DFT results

[HSE06] θ-Al2O3 (space group C2/m), N on O's site next to N on O's site, in its lowest form at each charge (remark: not checked against measurements): formation energy change ΔE_form of the defect in charge state 0 for a -1.5% hydrostatic change in cell volume = 72 meV, formation energy change ΔE_form of the defect in charge state 0 for a +1.5% hydrostatic change in cell volume = -67 meV, change in defect formation energy at -2% biaxial strain in the (001) plane for charge state 0 = 513 meV, change in defect formation energy at +2% biaxial strain in the (001) plane for charge state 0 = -441 meV, ΔEf (q = 0) at -1% strain under uniaxial stress along [100] = 124 meV, ΔEf (q = 0) at +1% strain under uniaxial stress along [100] = -113 meV
[HSE06] quartz (SiO₂) (space group P3₂21, trigonal), As replacing Si next to Zr replacing Si, lowest-energy configuration for each charge state (remark: not checked against measurements): variation in defect formation energy with Fermi level at the top of the valence band, charge state +1, isotropic volume change of -1.5% = 53 meV, variation in defect formation energy with Fermi level at the top of the valence band, charge state +1, isotropic volume change of +1.5% = -45 meV, formation energy at -2% (001) biaxial strain relative to the unstrained crystal, charge state +1, Fermi level at the valence band maximum = 118 meV, formation energy at +2% (001) biaxial strain relative to the unstrained crystal, charge state +1, Fermi level at the valence band maximum = -83 meV, change in defect formation energy at -1% strain under uniaxial stress along [100] for charge state +1, most favorable orientation, Fermi level at the VBM = -36 meV, change in defect formation energy at +1% strain under uniaxial stress along [100] for charge state +1, most favorable orientation, Fermi level at the VBM = -50 meV
[HSE06] 4H-SiC (space group P6₃mc, hexagonal), Ti replacing Si next to a C vacancy, lowest-energy configuration for each charge state (remark: not checked against measurements): variation in defect formation energy with Fermi level at the top of the valence band, charge state +2, isotropic volume change of -1.5% = 27 meV, variation in defect formation energy with Fermi level at the top of the valence band, charge state +2, isotropic volume change of +1.5% = -36 meV, formation energy at -2% (001) biaxial strain relative to the unstrained crystal, charge state +2, Fermi level at the valence band maximum = 278 meV, formation energy at +2% (001) biaxial strain relative to the unstrained crystal, charge state +2, Fermi level at the valence band maximum = -58 meV, change in defect formation energy at -1% strain under uniaxial stress along [100] for charge state +2, most favorable orientation, Fermi level at the VBM = 119 meV, change in defect formation energy at +1% strain under uniaxial stress along [100] for charge state +2, most favorable orientation, Fermi level at the VBM = 11 meV